First-principles data

formula	symmetry	case	method	remark	result
Zr3PtCu2Al3	P-62m	(10-10) surface, 22.7 Å film	r2SCAN+SOC	-	density of electronic states g(E) within roughly 0.2 eV on either side of the Fermi level 0.528 states/eV per atom
(101) V₅W₄Cr surface	P4/mmm	11.8 Å thick	r2SCAN+rVV10	-	density of electronic states g(E) within roughly 0.2 eV on either side of the Fermi level 0.851 states/eV per atom
(101) BaLa₄ surface	I4/mmm	11.0 Å thick	HSEsol	-	density of electronic states g(E) within roughly 0.2 eV on either side of the Fermi level 1.372 states/eV per atom
NiS₂	-	(100) slab, around 9 angstroms thick, outermost sulfur swapped out for selenium	SOGGA	-	density of electronic states g(E) within roughly 0.2 eV on either side of the Fermi level 0.676 states/eV per atom
TaV2Ru	F-43m	(110) surface, 4.3 Å film	DFT-LDA	doubtful	density of electronic states g(E) within roughly 0.2 eV on either side of the Fermi level 1.064 states/eV per atom
Ti5Pd	P4/mmm	(110) surface, 4.1 Å film	r2SCAN+rVV10	-	density of electronic states g(E) within roughly 0.2 eV on either side of the Fermi level 1.121 states/eV per atom
SrNi2Ga2	Fddd	-	DFT-LDA	-	density of electronic states g(E) within roughly 0.2 eV on either side of the Fermi level 0.590 states/eV per atom
ScHfIrCo	F-43m	(110) surface, 4.5 Å film	GGA-PBEsol	-	density of electronic states g(E) within roughly 0.2 eV on either side of the Fermi level 0.813 states/eV per atom; largest atomic spin magnetic moment 0.000 μB
(001) Ti₃Ni₂Si₄ surface	C2/m	20.4 Å thick	GGA-PBEsol	-	density of electronic states g(E) within roughly 0.2 eV on either side of the Fermi level 0.533 states/eV per atom
(100) Pd₅Sn surface	Cmmm	8.0 Å thick	rev-vdW-DF2	-	density of electronic states g(E) within roughly 0.2 eV on either side of the Fermi level 0.840 states/eV per atom
(001) Ti₄CSb₂ surface	I4/mmm	14.0 Å thick	r²SCAN	-	density of electronic states g(E) within roughly 0.2 eV on either side of the Fermi level 0.896 states/eV per atom
MnAsSe₄	C2/m	2D slab, layer count 2	HSE	-	density of electronic states g(E) within roughly 0.2 eV on either side of the Fermi level 0.246 states/eV per atom; spin polarisation near the Fermi level -2.59 %; largest atomic spin magnetic moment 3.628 μB
Ta3Mo4	R-3m	-	N12	-	density of electronic states g(E) within roughly 0.2 eV on either side of the Fermi level 0.489 states/eV per atom
L12 TaRh3	Pm-3m	-	r²SCAN	-	density of electronic states g(E) within roughly 0.2 eV on either side of the Fermi level 0.487 states/eV per atom; ⟨vF⟩ 5.593 10⁵ m/s
(101̄0) Ti₃Co₂Cu surface	P3̄m1	14.5 Å thick	r²SCAN	doubtful	density of electronic states g(E) within roughly 0.2 eV on either side of the Fermi level 0.672 states/eV per atom; spin polarisation near the Fermi level 18.77 %; largest atomic spin magnetic moment 1.533 μB
Zr₂ZnIn	P4/mmm	-	HSE	-	density of electronic states g(E) within roughly 0.2 eV on either side of the Fermi level 0.765 states/eV per atom; ⟨vF⟩ 3.189 10⁵ m/s
(110) FePt₅Zn₄ surface	P4/mmm	7.9 Å thick	r2SCAN+rVV10	-	density of electronic states g(E) within roughly 0.2 eV on either side of the Fermi level 0.415 states/eV per atom; spin polarisation near the Fermi level -27.64 %; largest atomic spin magnetic moment 3.429 μB
Zr3CoNi2Al3	P-62m	(10-10) surface, 17.6 Å film	HSE12	-	density of electronic states g(E) within roughly 0.2 eV on either side of the Fermi level 0.455 states/eV per atom
Ca5Pd4Ag	P4/mmm	(101) surface, 10.3 Å film	HSE	-	density of electronic states g(E) within roughly 0.2 eV on either side of the Fermi level 0.406 states/eV per atom
(100) Ti₂NbCN₂ surface	I4mm	9.1 Å thick	BLYP	-	density of electronic states g(E) within roughly 0.2 eV on either side of the Fermi level 0.436 states/eV per atom
(100) HfNb₅C₄ surface	C2/m	13.2 Å thick	r2SCAN+SOC	-	density of electronic states g(E) within roughly 0.2 eV on either side of the Fermi level 0.527 states/eV per atom
V3Mo	Cmcm	(001) surface, 4.3 Å film	DFT-LDA	-	density of electronic states g(E) within roughly 0.2 eV on either side of the Fermi level 1.598 states/eV per atom
(112̄0) HfZr₂TiN₄ surface	P3m1	7.7 Å thick	GGA-PBEsol	-	density of electronic states g(E) within roughly 0.2 eV on either side of the Fermi level 0.585 states/eV per atom
EuC₂	I4/mmm	-	GGA-PBEsol	-	density of electronic states g(E) within roughly 0.2 eV on either side of the Fermi level 2.183 states/eV per atom; ⟨vF⟩ 0.706 10⁵ m/s; spin polarisation near the Fermi level 94.29 %; largest atomic spin magnetic moment 6.489 μB
Ti₂CoNi₂Si₄	P3m1	-	GGA-PBEsol	-	density of electronic states g(E) within roughly 0.2 eV on either side of the Fermi level 0.319 states/eV per atom; Hill shear modulus 72.44 GPa; isotropic Young's modulus in the Voigt–Reuss–Hill (VRH) scheme 190.8 GPa; elastic modulus C11 285.8 GPa; elastic modulus C12 112.9 GPa; elastic modulus C13 123.0 GPa
HfIrGe	P63mc	(10-10) surface, 11.0 Å film	GGA-PBEsol	doubtful: the cells may differ in a second way, such as a distortion that only some of them made, so their differences needn't come from the stated change	density of electronic states g(E) within roughly 0.2 eV on either side of the Fermi level 0.637 states/eV per atom
SrAl	-	(101̄0) slab, ca. 12 Å thick	HSE	-	density of electronic states g(E) within roughly 0.2 eV on either side of the Fermi level 0.647 states/eV per atom
(100) In₅Sn₆ surface	C2/m	9.1 Å thick	GGA-PBEsol	doubtful	density of electronic states g(E) within roughly 0.2 eV on either side of the Fermi level 0.448 states/eV per atom
Pd4Au4Ag	I4/mmm	(100) surface, 12.7 Å film	GGA-PBEsol	-	density of electronic states g(E) within roughly 0.2 eV on either side of the Fermi level 0.747 states/eV per atom
Fe₄Co₅	I4/mmm	-	GGA-PBEsol	-	density of electronic states g(E) within roughly 0.2 eV on either side of the Fermi level 0.872 states/eV per atom; spin polarisation near the Fermi level -65.98 %; Hill shear modulus 103.2 GPa; isotropic Young's modulus in the Voigt–Reuss–Hill (VRH) scheme 268.0 GPa; elastic modulus C11 300.4 GPa; elastic modulus C12 183.1 GPa
(101̄0) stage-1 LiC₆ surface	-	3.7 Å thick	DFT-LDA	-	density of electronic states g(E) within roughly 0.2 eV on either side of the Fermi level 0.185 states/eV per atom
(110) BaPtPdAl₂ surface	Cmme	8.9 Å thick	r²SCAN	-	density of electronic states g(E) within roughly 0.2 eV on either side of the Fermi level 0.478 states/eV per atom